At the hybrid DFT (HSE06) level, Ir on Zn's site in wurtzite ZnO in P63mc (charge +1, spin 1, about Cs symmetry, nucleus: Zn with 4 O at 1.96 to 1.97 Å, 3.43 Å from the atom with the most spin, mean of 2 alike) (remark: the isotropic part lacks core polarization) shows an isotropic ⁶⁷Zn hyperfine coupling a of 2.31 MHz and an axial ⁶⁷Zn hyperfine coupling b (A∥ = a + 2b) of 0.39 MHz. According to r2SCAN ΔSCF on r2SCAN+rVV10 geometries, a Cl atom (bonded to 2 Al of the surface) of the adsorbed product of the step TiCl4 → TiCl3* + Cl* on bare AlN(10-10) (coverage 1.08 per nm²) (remark: its lab check passed, but had no case like this; the product may have lower forms) has a core-level Cl 2p3/2 binding energy (from the vacuum level of the adsorbate-free surface, calibrated to one measured line) of 203.59 eV. According to RPBE-D3(0) on r2SCAN+rVV10 geometries, one He atom on free-standing graphene with a divacancy rebuilt as three pentagons and three heptagons (remark: r2SCAN+rVV10 missed its lab check on the few such cases measured) has an adsorption energy (in its physisorption well, negative if bound) of -0.026 eV. According to r2SCAN+rVV10, the etch step *TiCl + HCl(g) → *TiCl-Cl + H (on 1 O) (HCl splitting its H-Cl bond; once the site has reacted with 1 HCl) on bare rutile TiO2(110) (1.15 nm² cell) (remark: not checked against measurements; sensitive to the slab's thickness) has an adsorption energy before reaction (negative if bound) of -0.70 eV. At the HSE06 on r2SCAN geometries level, a Zn atom (bonded to 6 O; 3.56 Å from the defect) at an O vacancy (charge +2; the missing O was bonded to 2 In and 2 Zn; nearest metals Zn at 2.2 Å, In at 2.5 Å, Zn at 2.6 Å, In at 2.7 Å and Zn at 3.6 Å) in amorphous In-Ga-Zn oxide (In:Ga:Zn = 3:1:1) (remark: such values missed their lab check; a learned potential made the glass) shows a quadrupole coupling C_Q of ⁶⁷Zn of 15.0 MHz. At the r2SCAN on HSE06 geometries level, a H–Ga defect pair (H<sub>i</sub>–Ga<sub>Al</sub>) in alpha-alumina in R-3c (charge 0, spin 1/2, about C3 symmetry, nucleus: Al with 6 O at 1.85 to 1.98 Å, 3.67 Å from the atom with the most spin, mean of 3 alike, the lower in isotropic coupling's size of 2 such) (remark: this charge is never the stable one; the isotropic part lacks core polarization) shows an isotropic ²⁷Al hyperfine coupling a of 2.38 MHz and an axial ²⁷Al hyperfine coupling b (A∥ = a + 2b) of 0.57 MHz. According to LDA on r2SCAN+rVV10 geometries, a polar o-phase (Pca21) Hf<sub>0.5</sub>Zr<sub>0.5</sub>O<sub>2</sub> (111) layer between two grounded Ir (111) contacts (6 cation planes thick, ordered alloy, fcc Ir strained to fit the film, abrupt single-domain model, polarization counted from cubic fluorite, polarized from bottom to top, with one O vacancy just above cation plane 5 from the bottom (by its place in the cubic fluorite), on a site that is threefold in the bulk, one per 45 Å², neutral cell) (remark: not checked against measurements; the vacancy moved to another sort of site, and these values are for that one) has a vacancy formation energy (relative to O2 at 0 K, uncorrected) of 3.51 eV. At the RPBE ΔSCF on r2SCAN+rVV10 geometries level, a C atom (in C9H24N3Zr; bonded to 2 H, N and C; C-N 1.47 Å, C-C 1.52 Å) of the adsorbed product of the step Zr(NEtMe)4 → Zr(NEtMe)3* + NEtMe* on clean (100)-oriented TiN surface (areal coverage of 0.86 per square nanometer) (remark: not checked against measurements; the product may have lower forms; the hole is probably overscreened in this small cell) shows a core-level C 1s binding-energy shift (relative to C bonded to 2 H, N and C in gaseous Zr(NEtMe)4, after adding the adsorbate-free surface's work function) of -1.30 eV. According to DFT (r2SCAN), a vacancy–Si defect pair (V<sub>La</sub>–Si<sub>Al</sub>) in rhombohedral lanthanum aluminate (charge -2, C1 symmetry, atom: the defect's Si, with 6 O as neighbours) has a single-atom (Einstein) wavenumber (stiffest axis, with all other atoms held) of 502 cm-1, a single-atom (Einstein) wavenumber (middle axis, with all other atoms held) of 483 cm-1 and a single-atom (Einstein) wavenumber (softest axis, with all other atoms held) of 452 cm-1. At the r2SCAN on HSE06 geometries level, a Sn–Li defect pair (Sn<sub>Ga</sub>–Li<sub>Ga</sub>) in monoclinic gallium oxide (charge +1, spin 1, on the Ga site with 4 O at a mean 1.84 Å and the Ga site with 6 O at a mean 2.00 Å, about Cs symmetry, nucleus: Ga with 4 O at 1.81 to 1.89 Å, 1.89 Å from the atom with the most spin, mean of 2 alike) shows a net spin on the atom (in its Voronoi cell) of -0.007 electrons. According to DFT (r2SCAN), the 48 In atoms in amorphous oxide of In and Ga in the atomic ratio 2:1 (no defects, quench #8) (remark: such values missed their lab check, which had only other elements; a learned potential made the glass) has a mean size of the quadrupole coupling C_Q of ¹¹⁵In (over all) of 217 MHz, a mean size of the quadrupole coupling C_Q of ¹¹⁵In (over the 14 bonded to 5 O) of 221 MHz, a mean size of the quadrupole coupling C_Q of ¹¹⁵In (over the 30 bonded to 6 O) of 215 MHz and a mean size of the quadrupole coupling C_Q of ¹¹⁵In (over the 4 bonded to 7 O) of 218 MHz. According to DFT (r2SCAN), amorphous indium zinc oxide (1:3 In:Zn) with one O replaced by Cl (O site, original bond lengths 2.02 Å (Zn) and 2.11, 2.11, 2.45 Å (In)) (remark: a learned potential made the glass; not checked against measurements; one site in one model) has a Fermi level, counted upwards from the conduction band minimum, at which the ion takes two electrons and parts into a neutral O vacancy and a distant ion (charge +1) of 0.88 eV. At the DFT (r2SCAN) level, GeTe (germanium telluride) in R3m (polar rhombohedral structure, in compression along [2-1-10], other stresses relaxed) shows a stiffness of the softest long-wavelength acoustic wave (at 12% compressive strain) of 4.0 GPa. At the DFT (LDA) level, Tm-doped tetragonal (P42/nmc) HfO<sub>2</sub> with Tm on 6.25% of cation sites and compensating vacancies on 1.56% of O sites (zero external stress, random alloy modelled by one Hf<sub>30</sub>Tm<sub>2</sub>O<sub>63</sub> SQS) (remark: the same calculation in r2SCAN+rVV10 missed its lab check) shows an energy relative to the polar Pca21 phase of 27.6 meV per formula unit. At the G0W0@ωB97X-D3(BJ)//ωB97X-D3(BJ) level, gaseous Mg(OH)(Me-amd) (name: (N,N'-dimethylacetamidinato)(hydroxo)magnesium) (remark: not checked against measurements) shows a binding energy of occupied level 2 (counted from the highest, with levels of like energy grouped) of 10.1 eV, a binding energy of occupied level 3 (counted from the highest, with levels of like energy grouped) of 10.5 eV, a binding energy of occupied level 4 (counted from the highest, with levels of like energy grouped) of 11.0 eV, a binding energy of occupied level 5 (counted from the highest, with levels of like energy grouped) of 11.7 eV, a binding energy of occupied level 6 (counted from the highest, with levels of like energy grouped) of 13.6 eV and a binding energy of occupied level 7 (counted from the highest, with levels of like energy grouped) of 14.0 eV. According to TASK, an O vacancy near the interface of amorphous Al<sub>2</sub>O<sub>3</sub> on monolayer MoS<sub>2</sub> (d = 4.8 Å from interface 2 into a-Al<sub>2</sub>O<sub>3</sub>, local coordination 3 × Al) (remark: one site in one model; one charge is only metastable; a lower structure may be missing; the same calculation in HSE06 missed its lab check) has a transition level above valence band of monolayer MoS2 (+2/+1) of 3.32 eV.